According to r²SCAN, Sn2O (P-3m1) has a calculated band gap of 0.00 eV.